GFN1-xTB (tight binding) run on GaB3As4 (R3m, rhombohedral) finished: atomic volume = 15 Å³ per atom
rSCAN run on MoAl5 (P6322) finished: computed electronic band gap = 0.0 eV